DFT results

crystal, symmetry, case, theory, remark, result, measured
cubic WAl₁₂ (001) surface, No. 204, 3.8 Å film, PET-OMAD-S (machine-learned potential), -, γ_surf 1.37 J/m², -
NbW2CN2, P3m1, "neutral N vacancy (next to 6 W), 24-atom cell, from the pure elements", PET-OMat-S (machine-learned potential), -, formation energy 1.57 eV, -
orthorhombic ordered Hf₀.₅Ti₀.₅O₂, No. 18, "neutral hafnium vacancy, 24-atom cell, from the pure elements", SCAN, doubtful: it includes the strain energy of another functional's geometry, formation energy 17.57 eV, -
theta-alumina, No. 12, -, LDA, doubtful: it includes the strain energy of another functional's geometry, E_form -3.44 eV per atom, "Al2O3 (rhombohedral, R-3c): formation enthalpy -1675.7 kJ/mol (298 K)"
wurtzite magnesium oxide (10-10) surface, -, 8.6 Å film, r2SCAN, -, electron affinity (EA) 2.22 eV, MgO (Fm-3m): electron affinity 1.2 eV
cubic carbon, No. 227, "neutral carbon interstitial, 32-atom cell, from the pure elements", LCBOP (force field), -, formation energy 10.06 eV, -
trigonal Hg₃Zn₃S₅Se, No. 156, "gallium dopant on a zinc site (site 3 of 3), 1 in 9", PBEsol, -, substitutional energy 0.97 eV, -
trigonal Cs₄Au₆S₅, No. 157, "barium dopant on a cesium site (15-fold site), 25% Ba", r2SCAN, -, cell length a 10.51 angstrom; c 4.995 angstrom; avg. dopant–NN distance (15 neighbors) 3.974 angstrom; change in average atomic volume -4.837 %, -
MoCoAl10, R-3, "Zn substituting for Al (next to 9 Al and 3 Co), 10% Zn", PBEsol, -, average DOS within approximately ±0.4 eV of the Fermi level 0.358 states/eV per atom, -
orthorhombic TaW₃Si₈, No. 69, -, PBE, -, cell length a 6.480 angstrom; lattice constant b 6.482 angstrom; c 15.91 angstrom, -
PtSeTe, P3m1, -, MS2, -, average DOS within approximately ±0.4 eV of the Fermi level 0.300 states/eV per atom, -
rhombohedral Pt₄Bi₃Sb₅, No. 146, -, r2SCAN, -, volume 24.0 Å³/atom, -